Simulation summary

## InAl2NAs2 in Imm2, no. 44, biaxially strained by -2.25% in the (100) plane
hybrid DFT (HSE06) results
volume: 19 Å^3/atom

## scandium tantalate in Cmmm, no. 65
revTPSS results
directionally averaged hole effective mass (harmonic mean): 2.077 m_0